DFT results

Q: What does HSE06 give for a bismuth-for-germanium substitution (site 1 of 3) in Ge4 La2 Ni3 Rh1 (space group C222, orthorhombic) (sublattice concentration 1/12)?
A: The density of states within about 0.4 eV of the Fermi level is 0.493 states/eV per atom.

Q: What does PBEsol give for a silicon-for-carbon substitution (site 6 of 7) in C7 Nb2 Ta4 V1 (space group R3m, rhombohedral) (14.3% Si-doped)?
A: The density of states within about 0.4 eV of the Fermi level is 0.448 states/eV per atom.

Q: What does r2SCAN give for a zirconium-for-platinum substitution in L12 TiPt3 (16.7% Zr-doped)?
A: The density of states within about 0.4 eV of the Fermi level is 0.710 states/eV per atom.

Task: estimate the PBEsol result for a neutral molybdenum-on-tantalum antisite (next to 10 Co, 3 Ni and 3 Ta) in Co8 Mo1 Ni1 Ta2 (space group P3m1, trigonal) (36-atom host supercell).
Answer: density of states within about 0.4 eV of the Fermi level 1.351 states/eV per atom, spin polarisation near the Fermi level -15.95 %, net spin moment of the cell 11.68 μB and largest spin moment on one atom 1.011 μB

Q: What does r2SCAN give for IrWO5 (space group Amm2)?
A: The density of states within about 0.4 eV of the Fermi level is 0.252 states/eV per atom.

Task: estimate the r2SCAN+SOC result for Mo1 N1 (space group P3m1, trigonal).
Answer: density of states within about 0.4 eV of the Fermi level 0.553 states/eV per atom

Q: What does BEEF-vdW give for Ag5 Ba2 Mg5 (space group Pmmm, orthorhombic)?
A: The density of states within about 0.4 eV of the Fermi level is 0.530 states/eV per atom.

Task: estimate the PBEsol result for a zinc-for-aluminum substitution (site 5 of 5) in Al9 Mo1 Nb2 (space group C2/m, monoclinic) (sublattice concentration 1/27).
Answer: density of states within about 0.4 eV of the Fermi level 0.263 states/eV per atom, net spin moment of the cell 0.000 μB and largest spin moment on one atom 0.000 μB

Task: estimate the HSEsol result for Cl substituting for Se in Ag3AsSe4 (space group P-43m) (1 in 16) (remark: doubtful: the run may have ended in a false, metastable or unconverged electronic or spin state).
Answer: density of states within about 0.4 eV of the Fermi level 0.268 states/eV per atom

Q: What does PBEsol give for a neutral cobalt-on-magnesium antisite in Al1 Co2 Ir2 Mg1 Ti2 (space group P-4m2, tetragonal) (32-atom host supercell)?
A: The density of states within about 0.4 eV of the Fermi level is 0.556 states/eV per atom, the spin polarisation near the Fermi level is 12.07 %, the net spin moment of the cell is 6.943 μB and the largest spin moment on one atom is 1.706 μB.

Task: estimate the rev-vdW-DF2 result for P1 Sc3 (space group Pnma, orthorhombic).
Answer: density of states within about 0.4 eV of the Fermi level 1.098 states/eV per atom

Q: What does HSE06 give for Pt2 Si3 (space group P6_3/mmc, hexagonal)?
A: The density of states within about 0.4 eV of the Fermi level is 0.193 states/eV per atom.

Task: estimate the r2SCAN result for a calcium-for-lanthanum substitution in La2 Mg1 Si2 (space group P4/mbm, tetragonal) (sublattice concentration 1/12).
Answer: density of states within about 0.4 eV of the Fermi level 0.388 states/eV per atom

Q: What does PBEsol give for ScIn3Ti2Zn2N2 (space group Fmmm)?
A: The density of states within about 0.4 eV of the Fermi level is 0.646 states/eV per atom.

Task: estimate the HSE06 result for a tin-for-arsenic substitution in As2 Fe1 Rh1 Sr1 (space group I-4m2, tetragonal) (25% Sn-doped) (remark: doubtful: it relaxed to a cell whose proportions differ from the given one's by over 8%).
Answer: density of states within about 0.4 eV of the Fermi level 0.264 states/eV per atom

Q: What does PBEsol give for a neutral boron interstitial in Ag1 La1 Sb2 (space group P4/nmm, tetragonal) (32-atom host supercell) (remark: doubtful)?
A: The density of states within about 0.4 eV of the Fermi level is 0.223 states/eV per atom.

Q: What does r2SCAN give for a tungsten-for-vanadium substitution in Ga1 Ni2 V1 (space group I4/mmm, tetragonal) (sublattice concentration 1/8) (remark: doubtful: it relaxed to a cell whose proportions differ from the given one's by over 8%)?
A: The density of states within about 0.4 eV of the Fermi level is 0.824 states/eV per atom.

Task: estimate the HSE06 result for a neutral Al-on-Pt antisite in Ca2PtAl3 (space group P63/mmc) (36-atom cell).
Answer: density of states within about 0.4 eV of the Fermi level 0.267 states/eV per atom

Task: estimate the PBEsol result for the neutral strontium self-interstitial in Pd7 Si2 Sr3 (space group C2/m, monoclinic) (36-atom host supercell).
Answer: density of states within about 0.4 eV of the Fermi level 0.414 states/eV per atom

Q: What does HSEsol give for In10Sn4Bi (space group I4/m) (remark: doubtful)?
A: The density of states within about 0.4 eV of the Fermi level is 0.397 states/eV per atom.

Q: What does r2SCAN+SOC give for a scandium-for-calcium substitution in Al4 Ca1 (space group I4/mmm, tetragonal) (sublattice concentration 1/9)?
A: The density of states within about 0.4 eV of the Fermi level is 0.360 states/eV per atom.

Q: What does MS2 give for Si1 Ta1 V1 (space group P-62m, hexagonal)?
A: The density of states within about 0.4 eV of the Fermi level is 0.472 states/eV per atom, the spin polarisation near the Fermi level is -18.87 % and the largest spin moment on one atom is 1.242 μB.

Q: What does optB88-vdW give for Ir (space group C2/m, monoclinic)?
A: The density of states within about 0.4 eV of the Fermi level is 1.048 states/eV per atom.

Q: What does vdW-DF2 give for Sr2AgCu3P4 (space group P-4m2)?
A: The density of states within about 0.4 eV of the Fermi level is 0.358 states/eV per atom.